Computed values

compound, theory, remark, activation barrier from the separately adsorbed reactants [eV]
reaction MoH2Cp2* + H* → MoHCp2* + H2* on Si-terminated tetragonal MoSi2(112), optB88-vdW//rev-vdW-DF2, the same calculation in rev-vdW-DF2 missed its lab check, 0.96